DFT results

compound	case	functional	Bader charge of the reacting Cu atom at the transition state [e]	Bader charge of the reacting N atom at the transition state [e]	Bader charge of the reacting Hf atom at the transition state [e]	Bader charge of the reacting Cl atom at the transition state [e]
clean (111) surface of copper	reaction [C6H6N]* + HfCpCl3 → Cl* + [C6H6N]Hf(C5H5)Cl2 (HfCpCl3 = trichloro(cyclopentadienyl)hafnium) at a full inhibitor layer of aniline (bound by aniline → C6H6N* + ½ H2; 5.4 per nm²), less one molecule per cell,, 1.48 nm² cell	r2SCAN+rVV10	0.04	-1.19	2.27	-0.64